First-principles data

Q: What does r2SCAN give for ordered Mg-for-Ga substitution (1 per 8 Ga sites) in GaAs [F-43m, no. 216] (Ga7MgAs8 (F-43m), uncharged cell, pure shear stress on (111) along [11-2], other stresses zero)?
A: The relative volume change at 21% shear strain is -1.1 %, the relative volume change at 24.5% shear strain is -1.6 %, the relative volume change at 28% shear strain is -2.1 %, the relative volume change at 31.5% shear strain is -2.9 %, the relative volume change at 33.2% shear strain is -3.4 % and the relative volume change at 35% shear strain is -4.0 %.

Q: What does r2SCAN give for MoSi2 [I4/mmm] (C11b structure, under a constant hydrostatic pressure of 4 GPa, in tension along [001], other stresses relaxed, stress and strain counted from the hydrostatic state) (remark: past the first instability in r2SCAN)?
A: The ΔV/V_0 at 12.5% tensile strain is 7.8 %, the ΔV/V_0 at 15% tensile strain is 9.4 %, the ΔV/V_0 at 17.5% tensile strain is 11.1 %, the ΔV/V_0 at 20% tensile strain is 12.7 % and the ΔV/V_0 at 22.5% tensile strain is 14.4 %.

Q: What does r2SCAN give for C [Fd-3m, no. 227] ([211] tensile deformation with full transverse and shear relaxation)?
A: The ΔV/V_0 at 15% tensile strain is 13.5 %.

Q: What does r2SCAN give for Al [Fm-3m, no. 225] (under [110] uniaxial compressive stress)?
A: The ΔV/V_0 at a compressive strain of 12% is -5.1 %.

Q: What does r2SCAN give for ordered As-for-N substitution (1 per 8 N sites) in AlN [P6_3mc, no. 186] (WZ structure, P3m1 Al8N7As cell, charge state q = 0, tension ∥ [0001], other σ_ij = 0)?
A: The ΔV/V_0 at 1% tensile strain is 0.6 %, the ΔV/V_0 at 2.5% tensile strain is 1.6 %, the ΔV/V_0 at 5% tensile strain is 3.3 %, the ΔV/V_0 at 7.5% tensile strain is 5.0 %, the ΔV/V_0 at 8.8% tensile strain is 6.0 % and the ΔV/V_0 at 10% tensile strain is 6.9 %.

Task: estimate the r2SCAN result for Si [Fd-3m] (under a constant hydrostatic pressure of 8 GPa, in tension along [100], other stresses relaxed, stress and strain counted from the hydrostatic state) (remark: past the first instability in r2SCAN).
Answer: ΔV/V_0 at 22.5% tensile strain 9.6 %, ΔV/V_0 at 23.8% tensile strain 9.2 %, ΔV/V_0 at 25% tensile strain 8.8 %, ΔV/V_0 at 26.2% tensile strain 7.8 % and ΔV/V_0 at 27.5% tensile strain 6.7 %

Task: estimate the r2SCAN result for SiO2 [P3121] (α-quartz structure, in biaxial tension in (0001), equal strains in the plane, free along its normal).
Answer: volume strain ε_V at 26% in-plane biaxial strain 8.5 %, volume strain ε_V at 28% in-plane biaxial strain 7.9 %, volume strain ε_V at 30% in-plane biaxial strain 8.3 % and volume strain ε_V at 32% in-plane biaxial strain 9.1 %

Q: What does r2SCAN give for LiTaO3 [R3c, no. 161] (LiNbO3-type, uniaxial compression along [2-1-10], other stress components relaxed)?
A: The ΔV/V_0 at a compressive strain of 12% is -5.8 %, the ΔV/V_0 at a compressive strain of 14% is -6.4 %, the ΔV/V_0 at a compressive strain of 15.4% is -6.5 %, the ΔV/V_0 at a compressive strain of 16% is -6.6 %, the ΔV/V_0 at a compressive strain of 17% is -6.7 % and the ΔV/V_0 at a compressive strain of 18% is -6.3 %.

Task: estimate the r2SCAN result for Ru [P6_3/mmc, no. 194] (uniaxial tension along [0001] superimposed on a constant hydrostatic pressure of 8 GPa, other stress components relaxed, stress and strain relative to the hydrostatic state) (remark: past the first instability in r2SCAN).
Answer: ΔV/V_0 at 25% tensile strain 15.1 %

Task: estimate the r2SCAN result for Ta [Im-3m, no. 229] (uniaxial deformation normal to the (100) planes, Poisson effect suppressed) (remark: past the first instability in r2SCAN).
Answer: ΔV/V_0 at 39% tensile strain 39.0 %, ΔV/V_0 at 42% tensile strain 42.0 %, ΔV/V_0 at 45% tensile strain 45.0 %, ΔV/V_0 at 48% tensile strain 48.0 %, ΔV/V_0 at 51% tensile strain 51.0 % and ΔV/V_0 at 54% tensile strain 54.0 %

Task: estimate the r2SCAN result for W [Im-3m] (in shear on (123) along [11-1], other stresses relaxed).
Answer: relative volume change at 1.4% shear strain 0.0 %, relative volume change at 3.5% shear strain 0.1 %, relative volume change at 7% shear strain 0.2 %, relative volume change at 10.5% shear strain 0.5 %, relative volume change at 14% shear strain 0.9 % and relative volume change at 17.5% shear strain 1.4 %

Task: estimate the r2SCAN result for LiNbO3 [R3c] (LiNbO3-type structure, in tension along [10-1-1], other stresses relaxed).
Answer: ΔV/V_0 at 1% tensile strain 0.4 %, ΔV/V_0 at 2.5% tensile strain 1.1 %, ΔV/V_0 at 5% tensile strain 2.5 %, ΔV/V_0 at 7.5% tensile strain 4.0 %, ΔV/V_0 at 8.8% tensile strain 4.9 % and ΔV/V_0 at 10% tensile strain 5.9 %

Task: estimate the r2SCAN result for Ge [Fd-3m, no. 227] (biaxial tension, ε_xx = ε_yy, σ_zz = 0, z ⊥ (111)).
Answer: volume strain ε_V at 0.8% in-plane biaxial strain 1.3 %, volume strain ε_V at 2% in-plane biaxial strain 3.4 %, volume strain ε_V at 4% in-plane biaxial strain 6.8 %, volume strain ε_V at 6% in-plane biaxial strain 10.2 %, volume strain ε_V at 8% in-plane biaxial strain 13.6 % and volume strain ε_V at 10% in-plane biaxial strain 17.3 %

Task: estimate the r2SCAN result for TiN [Fm-3m, no. 225] (uniaxial tension along [111] superimposed on a constant hydrostatic pressure of 4 GPa, other stress components relaxed, stress and strain relative to the hydrostatic state) (remark: past the first instability in r2SCAN).
Answer: ΔV/V_0 at 47.5% tensile strain 32.4 %

Task: estimate the r2SCAN result for RuAl [Pm-3m, no. 221] (biaxial tension, ε_xx = ε_yy, σ_zz = 0, z ⊥ (111)) (remark: run without spin, though a magnetic state lies lower at the highest stress).
Answer: volume strain ε_V at 0.8% in-plane biaxial strain 1.1 %, volume strain ε_V at 2% in-plane biaxial strain 2.8 %, volume strain ε_V at 4% in-plane biaxial strain 5.8 %, volume strain ε_V at 6% in-plane biaxial strain 9.1 % and volume strain ε_V at 8% in-plane biaxial strain 12.5 %

Task: estimate the r2SCAN result for InP [F-43m] (under a constant hydrostatic tension of 2 GPa, in shear on (111) along [11-2], other stresses relaxed, stress and strain counted from the hydrostatic state).
Answer: relative volume change at 42% shear strain -5.9 %, relative volume change at 45.5% shear strain -7.0 % and relative volume change at 49% shear strain -8.4 %